Relaxed structures from a DFT study of these cases:
- an O vacancy with added F near the interface of Al2O3 on In0.5Ga0.5As(110)
- an O vacancy near the interface of Al2O3 on In0.5Ga0.5As(110)

They can include metastable forms and reference structures, such as a clean host or a free molecule. Learned potentials proposed many of the starting structures, and made any amorphous part.

A periodic cell (Al60As54FGa30H4In24O89, charge -1), relaxed in HSE06:
262
Lattice="11.849 0 0 0 12.4576 0 0.4713 -0.3127 30.4117" pbc="T T T"
As 1.612 4.111 0.173
As 1.595 8.211 0.205
As 7.359 8.258 0.162
As 1.61 12.411 0.323
As 7.814 4.152 0.439
Ga 3.061 6.17 0.501
Ga 9.074 1.914 0.624
Ga 8.906 6.459 0.65
Ga 8.938 10.036 0.697
Ga 2.711 10.273 0.841
As 7.739 12.286 0.812
Ga 2.715 2.072 0.889
H 8.548 12.3 2.095
In 0.188 4.113 2.377
In 0.244 8.206 2.449
In 6.047 8.191 2.447
In 6.088 4.15 2.483
In 0.133 12.339 2.493
As 10.459 2.013 2.632
As 4.434 2.098 2.624
As 4.414 6.15 2.583
As 10.414 6.186 2.57
As 4.39 10.231 2.622
As 10.416 10.225 2.638
In 5.818 12.378 2.675
Ga 8.954 1.986 4.641
As 1.648 4.09 4.587
As 7.611 4.073 4.613
Ga 8.986 6.156 4.633
As 1.695 8.192 4.627
As 7.579 8.209 4.588
Ga 8.945 10.281 4.647
As 1.683 12.366 4.62
Ga 3.02 2.022 4.692
Ga 3.085 6.128 4.659
Ga 3.032 10.277 4.706
As 7.55 12.368 4.662
As 10.306 1.971 6.714
In 5.995 4.052 6.697
In 11.898 4.055 6.672
As 4.401 6.122 6.733
As 10.307 6.131 6.72
In 5.994 8.197 6.693
In 11.899 8.207 6.667
As 10.306 10.289 6.7
In 11.91 12.361 6.681
As 4.381 1.988 6.756
As 4.403 10.278 6.751
In 5.979 12.369 6.768
Ga 2.978 1.981 8.821
Ga 8.928 1.967 8.798
As 7.557 4.036 8.791
As 1.608 4.053 8.78
Ga 2.989 6.124 8.773
Ga 8.921 6.115 8.795
As 1.615 8.197 8.759
As 7.563 8.196 8.787
Ga 3 10.266 8.806
Ga 8.922 10.28 8.765
As 1.63 12.348 8.77
As 7.551 12.354 8.842
In 11.857 -0.108 10.829
As 4.366 6.113 10.815
In 11.835 8.18 10.821
As 10.258 10.273 10.821
In 5.928 -0.105 10.925
As 4.334 1.961 10.895
As 10.26 1.968 10.88
In 5.937 4.022 10.864
In 11.863 4.033 10.878
As 10.242 6.094 10.885
In 5.963 8.184 10.882
As 4.363 10.252 10.863
As 1.65 4.028 12.931
Ga 2.99 6.108 12.863
Ga 8.807 6.073 12.944
As 1.578 8.157 12.876
Ga 2.986 10.2 12.935
Ga 8.838 10.305 12.865
As 1.664 12.306 12.858
As 7.453 -0.087 13.033
Ga 2.991 1.942 13.004
Ga 8.85 1.952 12.955
As 7.43 4.005 13.006
As 7.496 8.183 12.997
In 11.686 8.204 14.838
In 11.755 12.272 14.755
As 10.372 1.978 14.927
As 10.24 6.046 14.948
As 10.13 10.268 14.912
In 11.921 4.047 15.004
As 4.259 6.12 14.963
As 4.31 10.26 15.017
In 5.785 3.979 15.106
In 5.927 8.197 15.138
As 4.289 1.822 15.16
In 6.18 12.275 15.402
Ga 8.02 10.381 16.326
Ga 2.499 6.313 16.686
Ga 2.645 9.821 16.749
As 7.768 3.836 16.882
Ga 2.68 1.996 17.046
Ga 8.894 5.98 17.029
As 1.499 12.131 16.955
As 0.958 8.112 17.12
Ga 9.368 1.888 17.189
As 7.504 7.954 17.239
As 1.347 4.144 17.327
As 7.745 0.159 17.55
H 7.092 3.81 18.233
H 3.469 9.467 18.179
O 3.515 6.66 18.268
F 10.672 9.963 18.419
O 10.638 2.663 18.461
Al 11.559 11.489 18.559
O 9.899 5.47 18.834
O 3.436 1.488 18.854
Al 11.175 4.27 18.994
O 10.578 0.258 19.128
O 5.016 4.139 19.106
Al 2.253 0.143 19.341
Al 3.848 5.39 19.413
Al 3.92 8.019 19.363
Al 7.164 8.545 19.613
O 5.306 9.135 19.586
O 8.188 9.977 19.591
O 0.969 11.179 19.738
Al 11.177 1.675 19.935
O 8.916 7.765 19.901
Al 9.858 9.247 19.864
Al 4.075 2.748 19.95
O 6.385 11.597 20.116
O 1.173 1.357 20.241
O 2.848 4.144 20.212
O 3.354 11.323 20.246
Al 9.052 6.112 20.25
O 5.983 2.373 20.419
Al 6.286 4.1 20.355
O 4.615 6.66 20.393
O 2.398 8.427 20.35
Al 4.996 10.655 20.421
O 7.397 5.467 20.522
O 0.846 5.815 20.491
Al 2.031 10.141 20.589
Al 6.435 0.739 20.719
O 11.007 3.607 20.688
O 11.405 8.602 20.739
Al 8.266 11.236 20.785
Al 0.914 7.476 20.943
O 10.03 10.673 20.982
O 8.148 0.587 21.115
O 6.805 8.031 21.392
Al 1.74 4.683 21.482
Al 5.968 6.434 21.53
O 3.604 2.156 21.617
O 10.746 1.229 21.703
Al 1.905 1.832 21.764
O 5.46 4.609 21.852
O 9.918 5.981 21.857
Al 11.265 10.001 22.03
O 5.372 0.473 22.074
Al 9.095 1.465 22.243
Al 10.328 4.25 22.195
O 1.295 10.033 22.189
O 5.041 10.24 22.184
O 7.779 10.548 22.426
O 1.218 3.251 22.497
O 8.851 3.206 22.604
Al 6.528 9.295 22.578
O 2.695 5.487 22.735
O 0.669 7.169 22.768
O 1.485 0.555 22.944
Al 4.893 2.031 22.931
Al 10.725 7.204 23.002
Al 11.546 0.46 23.065
O 5.237 6.682 23.117
Al 4.397 5.097 23.306
O 10.529 8.922 23.263
Al 4.859 11.697 23.272
O 11.154 11.292 23.377
O 9.012 0.493 23.724
O 11.231 4.431 23.694
Al 2.033 9.718 23.752
O 6.548 2.075 23.854
Al 2.044 6.675 23.926
O 2.971 8.245 23.883
O 4.352 3.467 23.996
Al 8.031 11.436 23.954
O 4.162 0.814 24.114
Al 7.716 3.394 24.086
O 6.221 8.766 24.211
O 3.239 10.997 24.153
Al 0.553 3.035 24.27
O 6.341 11.794 24.254
O 11.256 1.615 24.358
Al 4.611 7.693 24.408
Al 2.432 0.57 24.463
O 6.997 4.813 24.649
O 10.196 6.722 24.614
Al 10.8 10.087 24.645
O 2.134 2.258 24.937
O 3.705 6.068 24.906
O 0.782 9.733 24.965
O 8.942 10.354 24.99
Al 6.18 0.852 25.209
Al 9.598 1.349 25.222
Al 11.317 5.368 25.244
O 8.915 2.992 25.344
O 0.994 6.424 25.404
Al 3.762 2.816 25.519
O 12.168 3.872 25.837
Al 6.626 8.529 25.925
O 2.123 -0.144 26.05
O 7.819 0.593 25.967
Al 3.351 11.045 25.997
O 7.601 7.034 26.084
Al 9.352 7.047 26.147
O 4.901 8.183 26.144
O 5.084 1.822 26.301
Al 6.92 5.342 26.289
O 10.84 10.322 26.426
O 4.952 11.368 26.354
Al 3.864 5.639 26.633
O 3.071 4.011 26.702
O 10.288 5.674 26.755
Al 0.722 9.958 26.806
Al 9.045 10.119 26.802
O 10.177 1.479 26.873
O 2.578 9.727 26.871
O 7.212 9.827 26.956
O 5.448 5.448 27.091
Al 1.261 6.837 27.147
Al 9.062 3.081 27.156
Al 1.4 3.693 27.22
O 9.515 8.38 27.283
O 2.977 6.983 27.439
O 7.801 4.329 27.475
Al 3.82 8.587 27.525
O 12.217 8.284 27.604
Al 7.975 0.378 27.723
Al 5.81 10.721 27.718
Al 1.822 0.362 27.808
O 1.01 2.014 27.819
O 0.825 5.284 27.947
Al 5.018 1.217 28.049
O 0.565 11.496 27.965
O 9.131 11.51 27.968
O 6.342 -0.108 28.275
O 3.447 0.587 28.272
Al 11.155 1.895 28.254
O 8.124 2.019 28.284
O 10.466 3.541 28.333
Al 10.939 5.234 28.344
O 4.825 9.55 28.537
Al 10.723 8.265 28.62
Al 7.006 3.34 28.828
Al 10.78 11.507 28.766
O 5.494 2.584 28.972
O 10.557 6.615 29.352
O 10.738 0.735 29.496
O 10.611 9.834 29.477
H 4.6 5.861 29.757

A periodic cell (Al60As54FGa30H4In24O89, net moment 1 μB), relaxed in HSE06:
262
Lattice="11.849 0 0 0 12.4576 0 0.4713 -0.3127 30.4117" pbc="T T T"
As 1.669 4.121 0.161
As 1.653 8.219 0.194
As 7.372 8.254 0.181
As 1.67 12.431 0.316
As 7.83 4.142 0.419
Ga 3.116 6.177 0.493
Ga 9.093 1.903 0.609
Ga 8.917 6.45 0.651
Ga 8.954 10.028 0.706
Ga 2.771 10.284 0.814
As 7.766 12.278 0.828
Ga 2.78 2.092 0.883
H 8.585 12.298 2.106
In 0.237 4.114 2.357
In 0.29 8.207 2.429
In 6.14 4.153 2.483
In 6.08 8.196 2.465
In 0.187 12.346 2.48
As 10.503 2.015 2.609
As 4.487 2.105 2.632
As 4.463 6.149 2.583
As 10.458 6.186 2.554
As 4.433 10.24 2.62
As 10.468 10.23 2.622
In 5.862 12.382 2.688
Ga 9.017 1.988 4.628
As 1.699 4.092 4.577
As 7.678 4.078 4.606
Ga 3.136 6.127 4.649
Ga 9.05 6.161 4.623
As 1.751 8.193 4.61
As 7.643 8.215 4.586
Ga 9.007 10.289 4.631
As 1.737 12.373 4.618
Ga 3.074 2.029 4.688
Ga 3.082 10.283 4.697
As 7.611 12.374 4.666
In 0.118 8.211 6.649
As 10.376 1.975 6.708
In 0.116 4.059 6.663
In 6.07 4.056 6.686
As 4.47 6.122 6.719
As 10.378 6.136 6.714
In 6.059 8.201 6.682
As 4.471 10.284 6.742
As 10.38 10.296 6.681
In 0.132 12.369 6.684
As 4.451 1.995 6.751
In 6.046 12.376 6.767
As 1.701 8.206 8.738
Ga 9.002 10.289 8.731
Ga 3.057 1.986 8.809
Ga 9.013 1.97 8.789
As 7.646 4.041 8.783
As 1.682 4.054 8.774
Ga 3.064 6.126 8.75
Ga 9.005 6.125 8.786
As 7.645 8.205 8.773
Ga 3.077 10.279 8.791
As 1.705 12.357 8.783
As 7.633 12.361 8.842
In 6.025 4.022 10.841
As 4.463 6.114 10.783
In 6.042 8.192 10.849
In 11.945 8.196 10.803
As 10.358 10.284 10.78
In 6.019 -0.091 10.918
In 11.969 -0.104 10.867
As 4.416 1.965 10.892
As 10.351 1.961 10.884
In 11.955 4.031 10.876
As 10.356 6.109 10.876
As 4.455 10.269 10.855
Ga 3.108 6.112 12.824
As 1.72 8.173 12.849
Ga 8.917 10.309 12.777
Ga 8.948 1.967 12.949
As 1.756 4.041 12.926
Ga 8.929 6.095 12.917
Ga 3.102 10.246 12.924
As 1.728 12.314 12.95
Ga 3.091 1.941 13.001
As 7.558 4.032 12.966
As 7.593 8.187 12.961
As 7.545 -0.087 13.05
In 11.833 8.15 14.79
As 10.309 10.231 14.752
As 10.505 2.022 14.9
In 11.872 12.295 14.939
In 12.062 4.093 15.02
As 4.346 6.107 14.951
As 10.319 6.051 14.966
As 4.435 10.212 15.036
As 4.441 1.931 15.146
In 5.96 4.031 15.06
In 6.011 8.128 15.076
In 6.1 12.288 15.314
Ga 8.422 10.224 16.292
Ga 2.57 6.367 16.666
Ga 2.719 9.967 16.78
As 7.864 3.912 16.943
Ga 2.821 2.005 17.027
As 1.683 12.272 16.964
Ga 9.023 6.064 17.082
As 1.055 8.209 17.079
As 8.069 0.088 17.176
Ga 9.598 2.089 17.169
As 7.544 8.044 17.248
As 1.478 4.195 17.323
O 3.573 6.723 18.247
H 3.464 9.53 18.24
H 7.141 3.83 18.266
O 10.8 2.847 18.461
F 10.54 9.957 18.51
O 3.416 1.531 18.898
O 9.958 5.606 18.891
O 10.439 0.428 19.115
O 4.998 4.175 19.113
Al 11.329 4.484 19.149
Al 2.18 0.175 19.318
Al 3.837 5.434 19.397
Al 3.887 8.073 19.376
Al 11.145 11.392 19.386
Al 7.875 11.832 19.468
O 5.294 9.211 19.595
Al 7.098 8.646 19.702
O 8.131 10.129 19.699
O 0.964 11.191 19.709
O 6.078 11.898 19.759
O 8.771 7.83 19.947
Al 11.151 1.827 19.955
Al 4.016 2.799 19.986
Al 9.749 9.26 20.016
O 2.821 4.205 20.22
O 1.108 1.376 20.256
Al 8.989 6.161 20.28
O 2.292 8.4 20.324
O 3.283 11.339 20.278
Al 6.234 4.142 20.394
O 0.697 5.707 20.419
O 4.548 6.714 20.413
Al 4.939 10.745 20.413
O 5.876 2.431 20.497
O 7.351 5.49 20.505
Al 1.997 10.136 20.599
O 10.937 3.608 20.733
O 8.012 0.66 20.837
Al 6.259 0.807 20.82
O 10.391 10.734 20.85
Al 0.822 7.4 20.926
O 11.245 8.443 20.852
O 6.714 8.033 21.411
Al 1.689 4.655 21.503
O 3.529 2.176 21.645
Al 5.88 6.466 21.568
O 10.665 1.198 21.669
Al 1.842 1.806 21.794
O 5.401 4.657 21.865
O 9.831 5.964 21.873
O 5.239 0.421 22.106
Al 8.977 1.374 22.116
Al 11.283 9.947 22.135
O 5.057 10.278 22.143
Al 10.203 4.219 22.227
O 1.269 9.988 22.205
O 8.742 3.138 22.545
O 1.152 3.237 22.504
O 7.846 10.365 22.527
Al 6.523 9.301 22.62
O 2.644 5.478 22.724
O 0.615 7.072 22.738
O 1.402 0.53 22.957
Al 4.784 2.009 22.98
Al 10.669 7.192 22.995
Al 11.445 0.447 23.06
O 5.163 6.684 23.156
Al 4.345 5.093 23.337
O 10.516 8.904 23.339
Al 4.799 11.643 23.329
O 11.108 11.274 23.412
O 8.913 0.474 23.641
O 11.134 4.391 23.704
O 6.457 2.041 23.825
Al 1.99 9.695 23.793
Al 1.988 6.638 23.942
O 2.894 8.212 23.902
Al 8.002 11.36 23.903
Al 7.636 3.353 24.049
O 4.277 3.457 24.012
O 4.07 0.786 24.143
O 6.093 8.769 24.243
O 3.22 10.936 24.174
O 6.309 11.782 24.246
Al 0.465 3.012 24.282
O 11.172 1.593 24.35
Al 4.537 7.69 24.445
Al 2.34 0.568 24.488
O 6.925 4.78 24.611
O 10.128 6.692 24.601
Al 10.753 10.1 24.719
O 2.06 2.252 24.946
O 3.623 6.041 24.919
O 0.738 9.741 25.001
O 8.937 10.408 25.058
Al 6.144 0.822 25.213
Al 9.491 1.315 25.182
Al 11.245 5.349 25.244
O 8.842 2.973 25.304
O 0.923 6.406 25.404
Al 3.703 2.796 25.541
O 12.101 3.857 25.84
Al 6.553 8.509 25.942
O 7.783 0.602 25.959
Al 3.312 11.034 26.023
O 2.067 -0.17 26.06
O 7.536 7.012 26.059
Al 9.287 7.029 26.134
O 4.837 8.14 26.192
O 5.053 1.815 26.295
Al 6.864 5.312 26.255
O 4.92 11.354 26.349
O 10.811 10.305 26.509
Al 3.806 5.616 26.648
O 3.011 3.989 26.717
O 10.111 1.458 26.834
O 10.224 5.661 26.751
Al 8.99 10.102 26.839
O 2.542 9.712 26.897
Al 0.697 9.941 26.852
O 7.158 9.799 26.973
Al 9.009 3.061 27.12
O 5.396 5.4 27.066
Al 1.338 3.674 27.222
Al 1.206 6.808 27.153
O 9.458 8.353 27.278
O 7.756 4.314 27.447
O 2.92 6.954 27.459
O 12.178 8.257 27.618
Al 3.765 8.563 27.574
Al 7.939 0.375 27.717
Al 5.767 10.714 27.728
Al 1.785 0.352 27.832
O 0.958 1.995 27.816
Al 4.992 1.221 28.047
O 0.765 5.259 27.95
O 0.551 11.48 28
O 9.072 11.499 27.989
O 3.421 0.59 28.242
Al 11.094 1.869 28.213
O 6.305 -0.11 28.266
O 8.085 2.014 28.277
O 10.416 3.516 28.302
Al 10.877 5.21 28.334
Al 10.671 8.243 28.609
O 4.774 9.556 28.562
Al 10.74 11.48 28.742
Al 6.978 3.34 28.822
O 5.465 2.582 28.982
O 10.523 6.595 29.348
O 10.706 0.717 29.47
O 10.578 9.813 29.466
H 4.665 5.873 29.758

A periodic cell (Al60As54Ga30H4In24O90), relaxed in r2SCAN:
262
Lattice="11.849 0 0 0 12.4576 0 0.4713 -0.3127 30.4117" pbc="T T T"
As 1.682 4.108 0.146
As 1.665 8.205 0.18
As 7.374 8.258 0.186
As 1.679 12.414 0.299
As 7.833 4.149 0.415
Ga 3.126 6.163 0.485
Ga 9.093 1.906 0.616
Ga 8.916 6.453 0.658
Ga 8.947 10.037 0.721
Ga 2.796 10.27 0.769
As 7.749 12.283 0.805
Ga 2.793 2.077 0.855
H 8.556 12.305 2.086
In 0.252 4.102 2.35
In 0.303 8.199 2.42
In 6.149 4.141 2.487
In 6.084 8.188 2.472
In 0.204 12.332 2.475
As 10.511 2.004 2.613
As 4.489 2.093 2.621
As 4.465 6.137 2.583
As 10.466 6.177 2.552
As 4.433 10.231 2.606
As 10.472 10.221 2.63
In 5.87 12.371 2.7
Ga 9.037 1.974 4.642
As 1.718 4.077 4.577
As 7.698 4.062 4.612
Ga 9.069 6.144 4.626
As 1.77 8.18 4.607
As 7.665 8.199 4.588
Ga 9.026 10.272 4.649
As 1.757 12.36 4.618
Ga 3.093 2.016 4.686
Ga 3.153 6.112 4.653
Ga 3.097 10.27 4.69
As 7.633 12.358 4.675
As 10.394 1.956 6.728
In 0.139 4.038 6.669
In 6.098 4.037 6.702
As 4.487 6.101 6.726
As 10.397 6.116 6.717
In 0.142 8.192 6.654
In 6.083 8.18 6.687
As 4.489 10.265 6.738
As 10.398 10.276 6.703
In 0.154 12.349 6.688
As 4.47 1.976 6.753
In 6.071 12.357 6.78
As 1.733 8.183 8.743
Ga 9.046 1.948 8.82
Ga 3.085 1.964 8.813
As 1.71 4.028 8.783
As 7.684 4.018 8.802
Ga 3.092 6.099 8.763
Ga 9.041 6.104 8.796
As 7.682 8.18 8.774
Ga 3.105 10.256 8.789
Ga 9.038 10.265 8.767
As 1.736 12.334 8.785
As 7.671 12.339 8.854
As 4.496 6.075 10.794
In 6.077 8.155 10.846
In 11.988 8.175 10.822
As 4.497 10.238 10.844
As 10.376 10.256 10.837
As 4.447 1.942 10.895
As 10.377 1.931 10.932
In 6.071 3.99 10.872
In 11.989 4.003 10.893
As 10.392 6.086 10.887
In 6.055 12.343 10.926
In 12.002 12.323 10.874
Ga 3.17 6.07 12.85
Ga 8.919 10.272 12.837
Ga 8.979 6.057 12.932
As 1.8 8.139 12.85
Ga 3.175 10.219 12.922
As 1.802 12.283 12.931
Ga 3.133 1.931 13.004
Ga 8.988 1.926 13.015
As 1.785 4.015 12.951
As 7.607 3.998 13.005
As 7.632 8.143 12.955
As 7.565 -0.117 13.074
In 11.891 8.105 14.769
As 10.363 10.182 14.772
In 11.951 12.24 14.909
As 10.544 1.946 14.985
As 10.349 6.017 14.983
As 4.418 6.082 14.976
As 4.496 10.184 15.046
In 12.08 4.047 15.053
In 6.079 8.104 15.081
As 4.474 1.961 15.156
In 6.063 4.016 15.152
In 6.074 -0.147 15.306
Ga 2.613 6.379 16.649
Ga 2.761 9.975 16.786
Ga 9.108 10.07 16.847
As 1.748 -0.173 16.931
Ga 2.851 2.029 17.028
As 7.972 3.768 17.037
As 8.067 -0.117 17.133
Ga 9.031 5.999 17.093
As 1.094 8.213 17.065
As 7.606 8.05 17.243
Ga 9.767 1.817 17.321
As 1.529 4.218 17.327
O 3.592 6.746 18.245
H 3.478 9.57 18.234
O 10.345 10.028 18.33
H 7.213 3.798 18.35
O 10.868 2.916 18.477
O 10.522 0.544 18.933
O 3.418 1.542 18.897
O 9.964 5.639 18.904
O 4.984 4.199 19.106
Al 11.359 4.548 19.177
Al 11.074 11.392 19.209
Al 2.157 0.188 19.3
Al 3.815 5.449 19.397
Al 3.859 8.08 19.399
Al 7.756 11.794 19.45
O 5.261 9.207 19.607
O 0.902 11.234 19.641
Al 7.063 8.625 19.726
O 8.016 10.122 19.743
O 5.981 11.93 19.736
Al 9.728 9.31 19.88
Al 11.198 1.881 19.956
Al 4.008 2.818 19.98
O 8.75 7.856 19.95
O 2.8 4.217 20.224
O 1.122 1.407 20.257
Al 8.974 6.194 20.281
O 2.261 8.429 20.307
O 3.228 11.354 20.277
Al 6.229 4.158 20.383
O 0.678 5.732 20.395
O 4.505 6.719 20.445
Al 4.882 10.746 20.41
O 5.866 2.449 20.481
O 7.332 5.518 20.5
Al 1.912 10.168 20.555
O 7.98 0.655 20.782
Al 6.221 0.822 20.809
O 10.963 3.642 20.757
O 11.229 8.498 20.788
O 10.349 10.804 20.752
Al 0.783 7.436 20.903
O 6.684 8.032 21.432
Al 1.661 4.67 21.501
O 10.638 1.188 21.607
O 3.533 2.201 21.646
Al 5.854 6.468 21.589
Al 1.852 1.82 21.801
O 5.388 4.657 21.87
O 9.808 5.985 21.874
O 5.235 0.444 22.119
Al 8.948 1.369 22.069
Al 11.199 9.992 22.058
O 5.023 10.296 22.141
Al 10.178 4.24 22.227
O 1.203 10.028 22.168
O 8.723 3.143 22.512
O 1.147 3.246 22.513
O 7.806 10.405 22.515
Al 6.496 9.323 22.617
O 2.615 5.501 22.718
O 0.578 7.099 22.719
O 1.388 0.533 22.941
Al 11.43 0.46 23.015
Al 4.772 2.035 22.988
Al 10.631 7.22 22.99
O 5.143 6.689 23.178
Al 4.311 5.106 23.343
O 10.462 8.935 23.286
Al 4.772 11.662 23.331
O 11.045 11.299 23.373
O 8.87 0.501 23.614
O 11.11 4.412 23.702
Al 1.944 9.718 23.744
O 6.441 2.068 23.83
Al 1.952 6.664 23.933
O 2.864 8.239 23.878
Al 7.966 11.385 23.899
Al 7.631 3.374 24.028
O 4.25 3.476 24.027
O 4.043 0.812 24.145
O 6.055 8.801 24.243
O 3.176 10.96 24.155
O 11.148 1.607 24.309
Al 0.445 3.025 24.281
O 6.274 11.801 24.265
Al 4.502 7.714 24.449
Al 2.314 0.564 24.484
O 6.932 4.811 24.59
O 10.106 6.727 24.604
Al 10.714 10.113 24.68
O 3.578 6.065 24.922
O 2.029 2.251 24.952
O 0.703 9.756 24.968
O 8.893 10.416 25.047
Al 6.142 0.855 25.212
Al 9.482 1.325 25.161
Al 11.216 5.367 25.244
O 8.833 2.987 25.286
O 0.891 6.427 25.401
Al 3.675 2.794 25.548
O 12.072 3.869 25.841
Al 6.523 8.538 25.941
O 7.776 0.613 25.955
Al 3.271 11.016 26.006
O 2.039 -0.172 26.06
O 7.508 7.04 26.058
Al 9.261 7.055 26.14
Al 6.85 5.332 26.238
O 4.806 8.161 26.202
O 5.045 1.83 26.302
O 4.873 11.329 26.362
O 10.779 10.312 26.477
Al 3.778 5.622 26.645
O 2.986 3.994 26.72
O 10.106 1.471 26.816
O 10.195 5.678 26.754
Al 0.658 9.948 26.829
Al 8.965 10.118 26.833
O 2.501 9.703 26.892
O 5.375 5.401 27.043
O 7.129 9.819 26.987
Al 8.996 3.075 27.103
Al 1.312 3.683 27.224
Al 1.181 6.821 27.153
O 9.429 8.372 27.295
O 7.742 4.332 27.435
O 2.895 6.955 27.468
O 12.146 8.268 27.615
Al 3.731 8.57 27.59
Al 7.917 0.383 27.717
Al 5.731 10.722 27.745
Al 1.762 0.36 27.824
O 0.937 2.004 27.814
O 0.74 5.27 27.952
O 0.518 11.488 27.993
O 9.059 11.511 27.993
Al 4.974 1.246 28.055
O 3.394 0.63 28.239
Al 11.074 1.878 28.208
O 6.278 -0.095 28.263
O 8.068 2.027 28.264
O 10.395 3.525 28.298
Al 10.851 5.221 28.337
Al 10.647 8.255 28.62
O 4.732 9.568 28.594
Al 6.97 3.359 28.819
Al 10.722 11.493 28.761
O 5.452 2.605 28.997
O 10.51 6.605 29.36
O 10.693 0.732 29.477
O 10.571 9.825 29.482
H 4.678 5.859 29.758
